Computed values

reaction Al(C2H5)2(dmap)* → Al(C2H5)(dmap)* + C2H5* on Al/Cu-terminated θ-CuAl2(101), dmap: 1-dimethylamino-2-propoxide / r2SCAN+rVV10//rev-vdW-DF2 (remark: this method puts whole depositions too far uphill) / energy change of the surface reaction, each species adsorbed on its own -0.70 eV
surface-fluorinated monoclinic HfO<sub>2</sub>(-111) (F coverage: 18.3 atoms/nm²), ligand transfer F* + AlCl(CH3)2 → CH3* + AlFCl(CH3), which hands CH3 to a top Hf atom (originally bonded to 5 F and 3 O), surface unit cell of 1.31 nm² / ωB97M-V//r2SCAN+rVV10 (remark: not checked against measurements; other bonds change too; the starting site has a lower form; the surface is metastable, as it has a lower form) / reaction energy from the most stable bound state found to the separated products 1.91 eV
Rh(CH<sub>3</sub>)(CO)<sub>2</sub>* → Rh(CO)<sub>2</sub>* + CH<sub>3</sub>* on Rh(100) / RPBE//rev-vdW-DF2 (remark: this method puts whole depositions too far uphill) / energy change of the surface reaction, each species adsorbed on its own -0.27 eV
CH<sub>3</sub>CH<sub>2</sub>I* → CH<sub>3</sub>CHI* + H* on Mo(110) precovered with 5.3 I/nm², 1.12 nm² surface supercell / RPBE//rev-vdW-DF2 (remark: not checked against measurements; the layer rearranges into a higher form than its reference, and a lower one may exist) / energy change of the surface reaction, each species adsorbed on its own 1.01 eV